Simulation summary

According to HSE06, Cu2MnTiS4 (I-42m) has a computed smallest direct band-gap energy Eg,dir of 1.93 eV. At the HSE06 level, LiLa4AuO8 (Cmmm, #65) shows a computed smallest direct band-gap energy Eg,dir of 3.37 eV, a computed band gap with SOC of 3.40 eV and a computed Eg^dir (with SOC) of 3.40 eV. According to HSE06, BaScIO6 (P312, #149) has a computed smallest direct band-gap energy Eg,dir of 4.37 eV, a computed band gap with SOC of 4.37 eV and a computed Eg^dir (with SOC) of 4.37 eV. According to HSE06, Ba4ScRe2O12 (R-3m, #166) has a computed smallest direct band-gap energy Eg,dir of 0.21 eV. According to HSE06, Na2CaUS4 (I-4m2, #119) has a computed smallest direct band-gap energy Eg,dir of 2.71 eV. At the GW (G0W0 from HSE06) level, Hg2CdSe3 (Cc, #9) shows a computed smallest direct band-gap energy Eg,dir of 0.47 eV, a QP weight at the VBM of 0.73 and a CBM quasiparticle weight Z of 0.75. At the HSE06 level, TlHgAlF6 (Imma, #74) shows a computed smallest direct band-gap energy Eg,dir of 4.37 eV, a computed band gap with SOC of 4.26 eV and a computed Eg^dir (with SOC) of 4.34 eV. At the HSE06 level, RbK5H6 (C2/m, #12) shows a computed smallest direct band-gap energy Eg,dir of 4.36 eV and a computed band gap with SOC of 4.36 eV.